Simulation summary

Nd2O2(O2) (space group C2/m) / r2SCAN / Pugh's ratio B/G: 2.39 / longitudinal sound velocity v_L: 5.75 km/s / transverse speed of sound: 2.98 km/s / average elastic wave velocity v_m: 3.34 km/s / Debye characteristic temperature: 407 K / minimum phonon thermal conductivity: 1.1 W/mK
MgCd2F6 (space group P42/mnm, No. 136) / r2SCAN / Cd 4d PDOS per atom integrated over occupied states: 10 / centroid of the occupied Cd 4d PDOS (E_VBM = 0): -4.64 eV / F 2p PDOS per atom integrated over occupied states: 5.8 / centroid of the occupied F 2p PDOS (E_VBM = 0): -1.74 eV
Li2UHf2Se6 (space group C2/m) / r2SCAN / size of the spin moment per uranium atom with spin-orbit interaction included: 2.33 μB / size of the spin moment per hafnium atom with spin-orbit interaction included: 0.20 μB / net spin magnetisation including spin-orbit coupling: 3.49 μB per formula unit
C10H5BrO3 (space group P-1, No. 2) / r2SCAN+rVV10 / energy above the convex hull: 308 meV atom⁻¹ / cohesive energy per atom: 5.39 eV per atom / ρ: 2.06 g/cm^3
Zr4Nb2Ga3N3 (space group C2/c, No. 15) / r2SCAN / mean Bader charge on zirconium atoms: 1.61 e / mean Bader charge on niobium atoms: 1.07 e / mean Bader charge on gallium atoms: -0.98 e / mean Bader charge on nitrogen atoms: -1.88 e
Sc2AgAu3 (space group P4mm, No. 99) / r2SCAN / imaginary dielectric function ε_2 (interband only) at 3 eV: 9.0 / imaginary dielectric function ε_2 (interband only) at 5 eV: 9.0
Zr3Ru2In (space group P4/mmm, No. 123) / r2SCAN / Zr 4d PDOS per atom integrated over occupied states: 3.0 / mean energy of the filled zirconium 4d states measured from the Fermi level: -2.45 eV / Ru 4d PDOS per atom integrated over occupied states: 7.3 / mean energy of the filled ruthenium 4d states measured from the Fermi level: -2.73 eV / In 5s PDOS per atom integrated over occupied states: 1.1 / mean energy of the filled indium 5s states measured from the Fermi level: -6.13 eV
Sc6Zn5In (space group Immm) / r2SCAN / imaginary dielectric function ε_2 (interband only) at 0.5 eV: 19 / imaginary dielectric function ε_2 (interband only) at 0.75 eV: 5.5 / imaginary dielectric function ε_2 (interband only) at 1 eV: 7.9 / imaginary dielectric function ε_2 (interband only) at 1.25 eV: 20 / imaginary dielectric function ε_2 (interband only) at 1.5 eV: 25 / imaginary dielectric function ε_2 (interband only) at 2 eV: 19
C14H14N2O4 (space group P-1, No. 2) / r2SCAN+rVV10 / electron effective mass m_e* (14° off the b-axis): 2.5 m0 / conduction-band effective mass 15° off the bc-plane normal: 7.2 m0
Ag4ZnGa5 (space group C2/m, No. 12) / r2SCAN / density of electronic states at ε_F: 0.28 per eV per atom
Y3ZnIn3 (space group C2/m, No. 12) / r2SCAN / EFG tensor eigenvalue V_zz for Zn: 3.17 ×10²¹ V/m² / asymmetry parameter of the electric field gradient at Zn: 0.23 / magnitude of C_Q(Zn): 9.34 MHz / highest Zn NQR frequency: 2.77 MHz
RbK2BN2 (space group I4/mmm) / r2SCAN / hole eff. mass (ab plane): 8.7 m0 / m_h* (∥ c): 1.5 m0